Relaxed structures from a DFT study of O on Sb's site at the antiphase boundary on (110) in GaSb (F-43m)

They can include metastable forms, forms that only their symmetry keeps from distorting, and reference structures, such as a clean host or a free molecule. Many lattices were held, and may come from another functional. Learned potentials proposed many of the starting structures, and made any amorphous part.

A periodic cell with the fault and a point defect at one site (64 Ga, 1 O and 63 Sb atoms, charge +1), relaxed in r2SCAN:
128
Lattice="8.673 -6.1327 0 8.673 6.1327 0 0 0 34.7238" pbc="T T T"
Ga 6.522 -3.034 1.083
Ga 10.862 -2.949 1.09
Sb 4.312 -1.547 1.112
Sb 13.068 -1.456 1.131
Ga 10.791 3.038 1.149
Ga 6.541 3.093 1.094
Sb 8.68 4.652 1.097
Sb 8.659 -1.481 1.28
Sb 10.831 -4.565 3.196
Ga 4.342 0.042 3.234
Ga 8.644 -6.084 3.265
Sb 6.582 -4.414 3.339
Ga 13.05 0.141 3.273
Sb 6.511 1.555 3.289
Sb 10.75 1.459 3.353
Ga 8.531 -0.156 3.675
Ga 11.272 -3.252 5.401
Ga 6.786 -2.582 5.378
Sb 4.381 -1.424 5.415
Sb 13.096 -1.388 5.431
O 8.18 -1.144 5.386
Ga 6.552 3.144 5.394
Ga 10.915 3.113 5.4
Sb 8.737 4.665 5.422
Ga 8.53 -0.32 7.214
Sb 6.586 -4.459 7.39
Sb 10.771 1.397 7.398
Sb 6.506 1.484 7.447
Sb 2.146 1.474 7.553
Ga 4.348 -0.047 7.675
Ga 13.067 0.07 7.66
Ga 8.61 6.086 7.669
Ga 8.659 -1.543 9.418
Ga 4.318 -1.515 9.62
Ga 13.1 -1.421 9.608
Ga 8.677 4.658 9.639
Sb 10.81 3.049 9.741
Sb 6.501 -3.047 9.825
Sb 10.894 -2.963 9.798
Sb 6.536 3.079 9.799
Sb 8.68 -0.08 11.726
Sb 4.323 -0.082 11.875
Sb 13.016 -0.068 11.898
Ga 6.508 1.434 11.902
Ga 15.186 1.446 11.944
Ga 2.185 1.489 11.913
Ga 10.835 1.458 11.885
Sb 8.695 6.075 11.893
Ga 8.68 -1.571 13.976
Sb 6.512 -3.107 14.067
Sb 10.846 -3.111 14.07
Ga 4.331 -1.588 14.069
Ga 13.022 -1.592 14.077
Sb 6.518 3.004 14.052
Sb 10.843 3 14.054
Ga 8.686 4.546 14.074
Sb 4.339 -0.055 16.238
Sb 8.679 -0.063 16.187
Sb 13.022 -0.056 16.242
Ga 2.169 1.477 16.246
Ga 6.514 1.474 16.234
Ga 10.846 1.47 16.235
Ga 15.188 1.483 16.245
Sb 8.677 6.072 16.247
Sb 6.51 -3.122 18.415
Sb 10.848 -3.122 18.413
Ga 4.339 -1.59 18.416
Ga 8.679 -1.589 18.387
Ga 13.02 -1.592 18.418
Sb 6.512 3.002 18.411
Sb 10.847 3.003 18.408
Ga 8.679 4.537 18.423
Sb 4.34 -0.058 20.591
Sb 8.679 -0.06 20.576
Sb 13.018 -0.059 20.592
Ga 2.173 1.479 20.592
Ga 6.511 1.474 20.59
Ga 10.847 1.475 20.589
Ga 15.185 1.478 20.593
Sb 8.679 6.074 20.594
Ga 8.679 -1.613 22.748
Sb 6.51 -3.142 22.777
Sb 10.847 -3.142 22.777
Ga 4.34 -1.616 22.752
Ga 13.018 -1.616 22.753
Sb 6.512 2.986 22.777
Sb 10.846 2.986 22.777
Ga 8.679 4.516 22.753
Sb 8.678 -6.108 24.866
Sb 4.339 0.024 24.867
Sb 8.679 0.022 24.876
Sb 13.017 0.024 24.868
Ga 6.512 -4.552 25.049
Ga 10.845 -4.552 25.049
Ga 6.51 1.575 25.05
Ga 10.847 1.576 25.051
Ga 6.511 -3.124 27.024
Ga 10.845 -3.125 27.026
Ga 6.51 3.002 27.026
Ga 10.846 3.003 27.028
Sb 4.34 -1.572 27.213
Sb 8.678 -1.572 27.231
Sb 13.016 -1.574 27.213
Sb 8.678 4.558 27.21
Ga 8.676 -6.069 29.32
Sb 6.512 -4.533 29.299
Sb 10.841 -4.535 29.3
Ga 4.336 0.068 29.324
Ga 13.019 0.067 29.323
Sb 6.511 1.59 29.304
Sb 10.845 1.588 29.305
Ga 8.678 0.06 29.365
Ga 6.51 -3.018 31.48
Ga 10.844 -3.021 31.48
Sb 4.333 -1.493 31.486
Sb 13.017 -1.494 31.483
Ga 6.509 3.098 31.486
Ga 10.843 3.097 31.487
Sb 8.68 4.637 31.484
Sb 8.677 -1.485 31.555
Ga 8.687 -6.08 33.642
Sb 6.512 -4.558 33.645
Sb 10.849 -4.531 33.669
Ga 4.313 0.018 33.671
Ga 13.024 0.036 33.652
Sb 6.492 1.555 33.669
Sb 10.844 1.562 33.675
Ga 8.671 0.045 33.763

A periodic cell with the fault and a point defect at one site (64 Ga, 1 O and 63 Sb atoms, charge +1), relaxed in r2SCAN:
128
Lattice="8.673 -6.1327 0 8.673 6.1327 0 0 0 34.7238" pbc="T T T"
Sb 8.673 -1.491 1.037
Ga 6.502 3.179 1.029
Ga 10.843 3.178 1.029
Ga 6.458 -2.977 1.132
Ga 10.887 -2.977 1.132
Sb 4.312 -1.392 1.109
Sb 13.034 -1.392 1.11
Sb 8.673 4.694 1.066
Ga 8.674 0.374 2.856
Ga 8.674 -6.072 3.244
Sb 6.434 1.662 3.244
Sb 10.914 1.662 3.244
Ga 4.27 0.108 3.326
Ga 13.078 0.108 3.327
Sb 6.6 -4.428 3.363
Sb 10.748 -4.428 3.363
Sb 4.504 -1.477 5.443
Sb 12.846 -1.478 5.443
Ga 6.449 3.155 5.441
Ga 10.901 3.155 5.441
Sb 8.675 4.679 5.43
Ga 6.939 -2.827 5.565
Ga 10.412 -2.828 5.565
O 8.676 -1.877 5.892
Ga 8.677 -0.522 7.415
Sb 6.569 1.355 7.406
Sb 10.785 1.356 7.406
Sb 6.559 -4.626 7.522
Sb 10.793 -4.627 7.522
Ga 4.324 -0.036 7.656
Ga 13.028 -0.036 7.656
Ga 8.676 6.036 7.729
Ga 8.676 -1.611 9.632
Ga 4.287 -1.519 9.609
Ga 13.066 -1.519 9.609
Ga 8.676 4.57 9.661
Sb 6.536 2.988 9.763
Sb 10.816 2.988 9.763
Sb 6.467 -3.075 9.866
Sb 10.885 -3.075 9.866
Sb 8.676 -0.104 11.842
Sb 4.326 -0.139 11.901
Sb 13.027 -0.139 11.9
Ga 6.493 1.4 11.909
Ga 10.86 1.4 11.909
Sb 8.676 6.018 11.904
Ga 2.179 1.404 11.968
Ga 15.173 1.404 11.968
Ga 8.676 -1.617 14.047
Sb 6.511 -3.154 14.096
Sb 10.842 -3.154 14.096
Ga 4.336 -1.633 14.094
Ga 13.016 -1.633 14.093
Sb 6.509 2.966 14.063
Sb 10.844 2.966 14.063
Ga 8.676 4.504 14.085
Sb 8.675 -0.087 16.227
Ga 6.508 1.445 16.245
Ga 10.842 1.444 16.245
Sb 4.336 -0.084 16.251
Sb 13.014 -0.084 16.251
Ga 2.166 1.445 16.267
Ga 15.185 1.445 16.267
Sb 8.676 6.041 16.255
Sb 6.506 -3.141 18.424
Sb 10.843 -3.141 18.424
Ga 4.337 -1.611 18.424
Ga 8.675 -1.61 18.412
Ga 13.012 -1.61 18.424
Sb 6.506 2.988 18.411
Sb 10.843 2.988 18.411
Ga 8.675 4.518 18.429
Sb 4.336 -0.065 20.59
Sb 8.673 -0.064 20.58
Sb 13.011 -0.065 20.59
Ga 2.168 1.468 20.598
Ga 6.504 1.467 20.587
Ga 10.842 1.467 20.588
Ga 15.179 1.468 20.598
Sb 8.673 6.068 20.591
Ga 4.336 -1.613 22.747
Ga 8.673 -1.612 22.741
Ga 13.01 -1.613 22.747
Ga 8.673 4.52 22.747
Sb 6.504 -3.139 22.773
Sb 10.841 -3.139 22.773
Sb 6.505 2.993 22.764
Sb 10.84 2.993 22.764
Sb 8.672 0.04 24.849
Sb 8.672 -6.093 24.852
Sb 4.335 0.039 24.852
Sb 13.008 0.039 24.852
Ga 6.503 -4.542 25.042
Ga 10.84 -4.542 25.042
Ga 6.503 1.592 25.033
Ga 10.84 1.592 25.033
Ga 6.5 -3.105 27.011
Ga 10.842 -3.104 27.011
Ga 6.503 3.032 26.999
Ga 10.839 3.032 26.999
Sb 8.671 -1.554 27.191
Sb 4.334 -1.549 27.197
Sb 13.008 -1.549 27.197
Sb 8.671 4.583 27.195
Ga 8.671 -6.031 29.294
Sb 6.502 -4.504 29.289
Sb 10.839 -4.504 29.289
Ga 4.334 0.101 29.297
Ga 8.671 0.099 29.29
Ga 13.007 0.101 29.297
Sb 6.504 1.627 29.272
Sb 10.837 1.627 29.272
Ga 6.508 3.154 31.439
Ga 10.833 3.154 31.439
Ga 6.497 -2.985 31.467
Ga 10.845 -2.985 31.467
Sb 4.331 -1.451 31.459
Sb 8.671 -1.458 31.452
Sb 13.011 -1.451 31.459
Sb 8.671 4.697 31.463
Ga 8.672 -6.023 33.63
Ga 4.327 0.088 33.621
Ga 8.672 0.108 33.595
Ga 13.017 0.088 33.622
Sb 6.494 1.622 33.615
Sb 10.849 1.622 33.615
Sb 6.496 -4.492 33.662
Sb 10.847 -4.492 33.662

A periodic cell with the fault and a point defect at one site (64 Ga, 1 O and 63 Sb atoms, charge +1), relaxed in r2SCAN:
128
Lattice="8.673 -6.1327 0 8.673 6.1327 0 0 0 34.7238" pbc="T T T"
Sb 8.693 4.64 1.013
Ga 6.464 -2.909 1.102
Sb 13.009 -1.509 1.11
Ga 6.508 3.114 1.065
Ga 10.883 3.125 1.09
Sb 8.77 -1.6 1.169
Sb 4.263 -1.328 1.16
Ga 10.987 -3.22 1.495
Sb 6.422 -4.476 3.238
O 11.327 -4.199 3.228
Ga 16.94 -0.201 3.232
Ga 8.613 0.025 3.234
Ga 12.972 0.047 3.234
Ga 4.051 0.472 3.23
Sb 6.467 1.621 3.234
Sb 10.79 1.579 3.233
Ga 10.991 -3.211 4.951
Sb 8.782 -1.586 5.305
Sb 4.259 -1.305 5.312
Ga 6.469 -2.875 5.351
Sb 13 -1.495 5.367
Ga 6.505 3.145 5.382
Ga 10.879 3.15 5.358
Sb 8.693 4.663 5.462
Sb 2.189 1.473 7.31
Sb 6.532 1.456 7.442
Sb 15.125 1.551 7.426
Sb 10.848 1.513 7.461
Ga 8.73 -0.119 7.602
Ga 8.649 -6.105 7.671
Ga 4.332 -0.066 7.661
Ga 12.988 -0.066 7.655
Ga 4.343 -1.481 9.64
Ga 8.684 -1.495 9.606
Ga 13.028 -1.502 9.614
Ga 8.668 4.679 9.623
Sb 10.853 -3.05 9.692
Sb 6.504 -3.038 9.802
Sb 6.53 3.078 9.778
Sb 10.836 3.114 9.8
Sb 4.345 -0.063 11.89
Sb 8.683 -0.08 11.874
Sb 13.01 -0.079 11.877
Ga 2.175 1.46 11.857
Ga 6.521 1.457 11.909
Ga 10.843 1.459 11.911
Ga 15.176 1.454 11.917
Sb 8.676 6.067 11.894
Sb 10.847 -3.122 14.033
Sb 6.507 -3.118 14.068
Ga 4.34 -1.581 14.077
Ga 8.681 -1.588 14.067
Ga 13.013 -1.586 14.069
Sb 6.513 3.014 14.064
Sb 10.849 3.011 14.07
Ga 8.683 4.547 14.079
Sb 4.343 -0.054 16.248
Sb 8.68 -0.059 16.242
Sb 13.015 -0.06 16.245
Ga 2.174 1.479 16.227
Ga 6.513 1.478 16.243
Ga 10.848 1.475 16.247
Ga 15.181 1.478 16.245
Sb 8.679 6.078 16.248
Sb 6.509 -3.123 18.418
Sb 10.847 -3.124 18.411
Ga 4.341 -1.588 18.423
Ga 8.679 -1.59 18.42
Ga 13.016 -1.591 18.422
Sb 6.513 3.009 18.417
Sb 10.847 3.009 18.419
Ga 8.68 4.545 18.424
Sb 4.343 -0.052 20.597
Sb 8.68 -0.057 20.596
Sb 13.015 -0.057 20.597
Ga 2.174 1.482 20.598
Ga 6.513 1.48 20.595
Ga 10.847 1.479 20.595
Ga 15.182 1.48 20.596
Sb 8.679 6.08 20.598
Sb 6.51 -3.139 22.781
Sb 10.848 -3.141 22.795
Ga 4.343 -1.609 22.754
Ga 8.68 -1.612 22.757
Ga 13.016 -1.613 22.756
Sb 6.513 2.993 22.781
Sb 10.848 2.994 22.78
Ga 8.681 4.523 22.755
Sb 8.679 -6.102 24.871
Sb 4.344 0.032 24.869
Sb 8.68 0.028 24.874
Sb 13.015 0.027 24.871
Ga 10.849 1.582 25.049
Ga 10.848 -4.552 25.075
Ga 6.508 -4.549 25.052
Ga 6.514 1.584 25.053
Ga 6.506 -3.12 27.026
Ga 6.515 3.013 27.028
Ga 10.85 3.01 27.023
Ga 10.848 -3.131 27.069
Sb 4.341 -1.562 27.213
Sb 8.68 -1.573 27.218
Sb 13.016 -1.57 27.218
Sb 8.684 4.567 27.214
Ga 8.68 -6.056 29.319
Sb 6.507 -4.535 29.3
Ga 4.342 0.08 29.319
Ga 8.682 0.063 29.326
Ga 13.015 0.065 29.328
Sb 6.519 1.599 29.303
Sb 10.845 1.598 29.301
Sb 10.848 -4.527 29.37
Ga 6.5 -3.026 31.48
Sb 4.339 -1.487 31.467
Sb 8.679 -1.498 31.496
Sb 13.032 -1.506 31.491
Ga 6.538 3.089 31.498
Ga 10.837 3.124 31.471
Sb 8.674 4.673 31.492
Ga 10.851 -3.016 31.586
Ga 8.658 -6.007 33.635
Ga 4.328 0.041 33.627
Ga 12.983 0.031 33.641
Sb 10.844 1.591 33.649
Sb 6.451 -4.513 33.687
Ga 8.732 -0.022 33.695
Sb 6.54 1.527 33.665
Sb 10.862 -4.542 33.826

A periodic cell with the fault and a point defect at one site (64 Ga, 1 O and 63 Sb atoms, charge +1), relaxed in r2SCAN:
128
Lattice="8.673 -6.1327 0 8.673 6.1327 0 0 0 34.7238" pbc="T T T"
Ga 10.842 -2.697 0.683
Sb 8.602 -1.407 1.066
Sb 13.082 -1.407 1.065
Ga 10.842 3.142 1.078
Ga 6.431 -2.953 1.163
Sb 4.241 -1.346 1.195
Ga 6.58 3.18 1.163
Sb 8.77 4.787 1.195
Sb 10.842 1.59 3.244
Sb 6.658 -4.568 3.266
Ga 8.627 0.053 3.278
Ga 13.058 0.054 3.278
Sb 6.354 1.565 3.266
Ga 0.432 0.23 3.42
Ga 3.906 0.23 3.42
O 2.169 1.215 3.75
Ga 10.843 -3.441 5.126
Sb 8.763 -1.637 5.321
Sb 12.923 -1.636 5.321
Ga 6.488 -2.977 5.358
Sb 4.287 -1.465 5.447
Ga 10.843 3.085 5.436
Ga 6.524 3.156 5.358
Sb 8.725 4.667 5.447
Sb 6.55 1.448 7.435
Sb 15.136 1.448 7.435
Sb 2.17 1.381 7.484
Sb 10.843 1.418 7.498
Ga 8.707 -0.178 7.622
Ga 12.978 -0.178 7.622
Ga 4.373 -0.098 7.718
Ga 8.639 6.035 7.718
Ga 8.655 -1.557 9.624
Ga 13.031 -1.557 9.624
Ga 4.356 -1.536 9.677
Ga 8.656 4.596 9.677
Sb 6.493 -3.122 9.81
Sb 10.843 -3.08 9.782
Sb 6.519 3.011 9.81
Sb 10.842 3.058 9.815
Sb 4.336 -0.114 11.923
Sb 8.676 -0.124 11.884
Sb 13.009 -0.124 11.884
Ga 2.169 1.415 11.912
Ga 6.51 1.401 11.939
Ga 10.842 1.412 11.923
Ga 15.174 1.401 11.939
Sb 8.675 6.019 11.923
Sb 6.504 -3.152 14.077
Sb 10.842 -3.155 14.066
Ga 4.332 -1.624 14.103
Ga 8.676 -1.621 14.078
Ga 13.008 -1.622 14.078
Sb 6.507 2.981 14.077
Sb 10.842 2.97 14.081
Ga 8.678 4.508 14.102
Sb 8.673 -0.081 16.246
Sb 13.011 -0.081 16.246
Ga 2.169 1.453 16.248
Sb 4.337 -0.078 16.261
Ga 10.842 1.448 16.257
Ga 6.506 1.454 16.253
Ga 15.178 1.454 16.253
Sb 8.674 6.054 16.26
Sb 6.505 -3.135 18.418
Sb 10.842 -3.133 18.413
Ga 4.337 -1.603 18.433
Ga 8.672 -1.603 18.422
Ga 13.011 -1.603 18.422
Sb 6.506 2.998 18.418
Sb 10.842 2.998 18.419
Ga 8.674 4.53 18.433
Sb 4.337 -0.053 20.596
Sb 8.674 -0.054 20.587
Sb 13.01 -0.054 20.587
Ga 2.168 1.479 20.59
Ga 6.505 1.479 20.593
Ga 10.842 1.479 20.593
Ga 15.178 1.479 20.593
Sb 8.673 6.079 20.596
Ga 8.673 -1.6 22.744
Ga 13.01 -1.6 22.744
Sb 6.505 -3.127 22.77
Sb 10.841 -3.127 22.768
Ga 4.337 -1.6 22.753
Sb 6.505 3.005 22.77
Sb 10.842 3.006 22.769
Ga 8.673 4.532 22.753
Sb 8.674 0.055 24.849
Sb 13.01 0.055 24.849
Sb 8.672 -6.081 24.861
Sb 4.339 0.051 24.861
Ga 6.505 -4.526 25.039
Ga 10.842 -4.532 25.034
Ga 6.505 1.607 25.039
Ga 10.842 1.606 25.037
Ga 6.505 -3.087 27.007
Ga 10.842 -3.088 26.999
Ga 6.505 3.046 27.007
Ga 10.842 3.045 27.005
Sb 4.337 -1.536 27.208
Sb 8.676 -1.534 27.191
Sb 13.008 -1.534 27.191
Sb 8.673 4.596 27.208
Ga 8.668 -6.022 29.313
Sb 6.503 -4.492 29.282
Sb 10.842 -4.501 29.271
Ga 4.342 0.11 29.313
Ga 8.679 0.12 29.285
Ga 13.004 0.12 29.285
Sb 6.507 1.641 29.282
Sb 10.842 1.657 29.287
Ga 10.842 -2.955 31.423
Sb 8.665 -1.44 31.441
Sb 13.018 -1.439 31.441
Ga 6.498 -2.975 31.455
Sb 4.345 -1.422 31.492
Ga 6.513 3.158 31.455
Ga 10.842 3.18 31.467
Sb 8.665 4.711 31.492
Sb 10.842 -4.553 33.587
Ga 8.67 0.116 33.583
Ga 13.013 0.116 33.583
Sb 10.842 1.633 33.627
Ga 8.626 -6.036 33.685
Sb 6.479 -4.451 33.669
Ga 4.385 0.097 33.685
Sb 6.532 1.681 33.669

A periodic cell with the fault and a point defect at one site (64 Ga, 1 O and 63 Sb atoms, charge +1), relaxed in r2SCAN:
128
Lattice="8.673 -6.1327 0 8.673 6.1327 0 0 0 34.7238" pbc="T T T"
O 8.676 -1.857 0.557
Ga 6.938 -2.832 0.89
Ga 10.414 -2.833 0.89
Sb 4.494 -1.491 1.046
Sb 12.856 -1.49 1.046
Ga 6.457 3.131 1.037
Ga 10.893 3.131 1.037
Sb 8.675 4.666 1.063
Sb 6.603 -4.405 3.116
Sb 10.746 -4.406 3.116
Ga 4.266 0.123 3.147
Ga 13.083 0.124 3.147
Ga 8.674 -6.053 3.233
Sb 6.435 1.671 3.251
Sb 10.914 1.671 3.251
Ga 8.674 0.381 3.645
Ga 6.453 -2.935 5.333
Ga 10.895 -2.935 5.333
Sb 4.312 -1.348 5.379
Sb 13.036 -1.348 5.379
Ga 6.499 3.222 5.436
Ga 10.849 3.222 5.436
Sb 8.674 4.728 5.422
Sb 8.674 -1.471 5.465
Sb 6.495 -4.559 7.466
Sb 10.852 -4.559 7.466
Sb 6.497 1.561 7.514
Sb 10.851 1.562 7.514
Ga 8.674 -6.104 7.678
Ga 4.33 0.003 7.688
Ga 8.674 0.026 7.715
Ga 13.017 0.004 7.688
Ga 4.333 -1.428 9.658
Ga 8.674 -1.44 9.669
Ga 13.014 -1.428 9.658
Ga 8.674 4.726 9.656
Sb 6.5 -2.982 9.824
Sb 10.848 -2.982 9.824
Sb 6.512 3.161 9.85
Sb 10.835 3.161 9.85
Sb 4.339 -0.023 11.921
Sb 8.674 -0.025 11.927
Sb 13.008 -0.023 11.921
Ga 2.17 1.503 11.94
Ga 15.177 1.503 11.94
Sb 8.673 6.111 11.928
Ga 6.507 1.504 11.955
Ga 10.84 1.504 11.955
Sb 6.503 -3.084 14.097
Sb 10.843 -3.084 14.097
Ga 8.673 -1.555 14.106
Ga 4.336 -1.549 14.102
Ga 13.01 -1.549 14.102
Sb 6.505 3.05 14.108
Sb 10.841 3.05 14.108
Ga 8.673 4.581 14.106
Sb 4.336 -0.033 16.276
Sb 8.673 -0.033 16.279
Sb 13.01 -0.033 16.276
Ga 2.169 1.499 16.265
Ga 6.504 1.499 16.274
Ga 10.842 1.499 16.275
Ga 15.177 1.499 16.265
Sb 8.673 6.101 16.277
Sb 6.504 -3.112 18.438
Sb 10.841 -3.112 18.438
Ga 4.335 -1.581 18.442
Ga 8.673 -1.58 18.446
Ga 13.01 -1.581 18.442
Sb 6.505 3.02 18.447
Sb 10.841 3.02 18.447
Ga 8.673 4.552 18.443
Sb 4.335 -0.057 20.616
Sb 8.673 -0.055 20.622
Sb 13.01 -0.057 20.616
Ga 2.168 1.477 20.603
Ga 6.503 1.476 20.614
Ga 10.842 1.476 20.614
Ga 15.178 1.477 20.603
Sb 8.673 6.077 20.615
Sb 6.504 -3.151 22.786
Sb 10.842 -3.151 22.786
Ga 4.335 -1.626 22.766
Ga 8.673 -1.627 22.771
Ga 13.011 -1.625 22.766
Sb 6.504 2.978 22.801
Sb 10.841 2.978 22.801
Ga 8.673 4.502 22.761
Sb 4.334 0.006 24.88
Sb 8.673 -0.002 24.895
Sb 13.013 0.006 24.88
Sb 8.673 6.129 24.875
Ga 6.511 -4.578 25.041
Ga 10.836 -4.578 25.041
Ga 6.507 1.551 25.062
Ga 10.84 1.551 25.062
Ga 6.509 -3.156 27.009
Ga 10.838 -3.156 27.009
Ga 6.503 2.965 27.042
Ga 10.844 2.964 27.042
Sb 4.337 -1.615 27.208
Sb 8.674 -1.606 27.24
Sb 13.01 -1.615 27.208
Sb 8.674 4.52 27.214
Ga 8.674 -6.102 29.311
Sb 6.497 -4.584 29.265
Sb 10.851 -4.583 29.265
Ga 4.318 -0.011 29.333
Ga 13.03 -0.011 29.333
Sb 6.486 1.531 29.313
Sb 10.861 1.531 29.313
Ga 8.674 0.044 29.356
Ga 6.486 -3.059 31.422
Ga 10.862 -3.058 31.422
Sb 8.674 -1.565 31.496
Sb 4.289 -1.548 31.517
Sb 13.06 -1.548 31.517
Ga 6.549 2.99 31.52
Ga 10.799 2.991 31.52
Sb 8.674 4.572 31.453
Sb 6.555 -4.547 33.6
Sb 10.794 -4.548 33.599
Ga 0.002 0.002 33.581
Ga 4.32 0.064 33.654
Ga 13.03 0.064 33.654
Sb 6.588 1.42 33.728
Sb 10.761 1.421 33.728
Ga 8.675 -0.387 33.898

A periodic cell with the fault and a point defect at one site (64 Ga, 1 O and 63 Sb atoms, charge +1), relaxed in r2SCAN:
128
Lattice="8.673 -6.1327 0 8.673 6.1327 0 0 0 34.7238" pbc="T T T"
Ga 11.267 -3.274 1.071
Ga 6.797 -2.6 1.069
Sb 4.386 -1.444 1.067
Sb 13.101 -1.409 1.069
O 8.193 -1.141 1.065
Ga 6.551 3.115 1.071
Ga 10.916 3.091 1.071
Sb 8.735 4.643 1.067
Ga 8.536 -0.167 2.8
Sb 6.59 -4.399 3.139
Sb 10.752 1.463 3.134
Ga 8.642 -6.08 3.211
Ga 4.346 0.045 3.238
Ga 13.059 0.156 3.203
Sb 6.518 1.553 3.192
Sb 10.832 -4.565 3.29
Sb 8.663 -1.463 5.208
Ga 10.793 3.068 5.312
Ga 6.521 -3.005 5.382
Ga 10.871 -2.918 5.372
Sb 4.312 -1.522 5.373
Sb 13.077 -1.428 5.353
Ga 6.546 3.119 5.366
Sb 8.682 4.675 5.389
Ga 8.674 -0.066 7.543
Sb 2.179 1.528 7.454
Sb 6.495 1.48 7.456
Sb 10.846 1.484 7.451
Sb 15.185 1.495 7.479
Ga 4.315 -0.075 7.637
Ga 13.022 -0.064 7.654
Ga 8.692 6.09 7.663
Ga 4.332 -1.482 9.626
Ga 8.678 -1.495 9.553
Ga 13.019 -1.485 9.63
Ga 8.686 4.648 9.629
Sb 6.506 -3.031 9.807
Sb 10.849 -3.034 9.809
Sb 6.513 3.091 9.797
Sb 10.846 3.085 9.799
Sb 8.677 -0.079 11.843
Sb 4.34 -0.072 11.893
Sb 13.018 -0.073 11.895
Ga 10.844 1.449 11.917
Ga 2.17 1.454 11.926
Ga 6.513 1.453 11.915
Ga 15.184 1.459 11.925
Sb 8.676 6.057 11.898
Sb 6.509 -3.119 14.079
Sb 10.845 -3.12 14.077
Ga 4.338 -1.588 14.08
Ga 8.677 -1.584 14.054
Ga 13.017 -1.589 14.081
Sb 6.511 3.006 14.076
Sb 10.844 3.007 14.074
Ga 8.677 4.543 14.085
Sb 8.677 -0.061 16.243
Sb 4.338 -0.06 16.255
Sb 13.015 -0.06 16.256
Ga 2.17 1.476 16.254
Ga 6.509 1.472 16.253
Ga 10.845 1.473 16.252
Ga 15.183 1.476 16.255
Sb 8.677 6.073 16.258
Sb 6.508 -3.125 18.428
Sb 10.845 -3.125 18.429
Ga 4.338 -1.593 18.431
Ga 8.677 -1.592 18.429
Ga 13.015 -1.593 18.431
Sb 6.509 3.004 18.429
Sb 10.844 3.003 18.429
Ga 8.677 4.538 18.432
Sb 4.338 -0.059 20.608
Sb 8.677 -0.059 20.615
Sb 13.015 -0.059 20.608
Ga 2.171 1.478 20.604
Ga 6.508 1.474 20.605
Ga 10.845 1.475 20.607
Ga 15.182 1.478 20.602
Sb 8.677 6.075 20.607
Sb 6.507 -3.141 22.789
Sb 10.846 -3.141 22.792
Ga 4.337 -1.614 22.768
Ga 8.677 -1.614 22.782
Ga 13.017 -1.615 22.767
Sb 6.51 2.985 22.793
Sb 10.843 2.986 22.796
Ga 8.676 4.516 22.763
Sb 8.675 -6.109 24.878
Sb 4.336 0.028 24.884
Sb 8.677 0.016 24.922
Sb 13.018 0.027 24.881
Ga 10.839 -4.551 25.059
Ga 6.511 -4.547 25.057
Ga 6.511 1.575 25.064
Ga 10.844 1.572 25.065
Ga 6.512 -3.116 27.03
Ga 10.842 -3.121 27.033
Ga 6.51 3.001 27.04
Ga 10.843 2.999 27.04
Sb 4.334 -1.573 27.226
Sb 13.015 -1.575 27.222
Sb 8.681 4.561 27.225
Sb 8.677 -1.572 27.29
Ga 8.688 -6.052 29.321
Sb 6.512 -4.537 29.293
Sb 10.851 -4.509 29.319
Ga 4.315 0.045 29.35
Ga 13.024 0.062 29.329
Sb 6.494 1.574 29.317
Sb 10.843 1.581 29.322
Ga 8.673 0.068 29.441
Ga 6.524 -3.032 31.465
Ga 10.867 -2.945 31.474
Sb 4.312 -1.545 31.499
Sb 13.075 -1.451 31.518
Ga 10.792 3.036 31.531
Ga 6.544 3.09 31.478
Sb 8.682 4.652 31.482
Sb 8.663 -1.481 31.666
Ga 8.643 -6.079 33.647
Sb 10.832 -4.563 33.576
Ga 4.345 0.046 33.621
Sb 6.59 -4.399 33.724
Ga 13.059 0.154 33.656
Sb 10.753 1.463 33.734
Sb 6.516 1.555 33.673
Ga 8.536 -0.158 34.062
